Simulation summary

According to PBE0-D3(BJ), the gas-phase reaction Si3H8 → Si(SiH3)2 + H2 has a ΔH_rxn at 298 K of 236.8 kJ mol⁻¹ and a ΔrS(298 K, 1 bar) of 127 J/(mol K).
According to r²SCAN-D4//ωB97X-D3(BJ), the abstraction TaF5(g) + SiCl3(g) → TaF4(g) + SiCl3F(g) (remark: the same calculation in ωB97M-V missed its lab check on transition metals' reaction enthalpies; strong spin-orbit coupling is left out) has a ΔrH(298 K) of -43.2 kJ mol⁻¹.
At the ωB97M-V//ωB97X-D3(BJ) level, the gas-phase insertion GeCl4 + SiF2 → GeCl3SiClF2 shows a ΔrH(298 K) of -162.1 kJ mol⁻¹, a molar Gibbs energy change on reaction at 100 °C and a pressure of 1 bar of -105.5 kJ mol⁻¹, a molar Gibbs energy change on reaction at 200 °C and a pressure of 1 bar of -89.4 kJ mol⁻¹, a molar Gibbs energy change on reaction at 300 °C and a pressure of 1 bar of -73.2 kJ mol⁻¹ and a molar Gibbs energy change on reaction at 400 °C and a pressure of 1 bar of -57.1 kJ mol⁻¹.
At the ωB97M(2)//PBE0-D3(BJ) level, the gas-phase reaction ZnCl(OtBu) → ZnCl(OH) + Me2C=CH2 (remark: not checked against measurements) shows a ΔH_rxn at 298 K of 63.9 kJ mol⁻¹.
According to PW6B95-D3(BJ)//ωB97X-D3(BJ), the gas-phase formation of MoHCl4 and SiCl(CH3)3 from MoCl5 and SiH(CH3)3 via ligand exchange (remark: not checked against measurements) has a ΔrH(298 K) of -52.8 kJ mol⁻¹.
According to CCSD(T)//PBE0-D3(BJ), the gas-phase reaction BiH2(NHMe) → BiH3 + HN=CH2 (remark: not checked against measurements) has a ΔH_rxn at 298 K of 74.1 kJ mol⁻¹.
According to PBE0-D3(BJ), the gas-phase reaction Al(C2H5)Br2 → Al(C2H5)Br + Br (remark: not checked against measurements) has a ΔrH(298 K) of 412.8 kJ mol⁻¹ and an entropy change of the reaction at 298 K and 1 bar of 147 J/(mol K).
At the CCSD(T)//ωB97X-D3(BJ) level, MoOCl3 + HI → MoOCl2I + HCl (gas-phase protonolysis) (remark: the same calculation in ωB97M-V missed its lab check on transition metals' reaction enthalpies) shows a ΔrH(298 K) of -17.6 kJ mol⁻¹.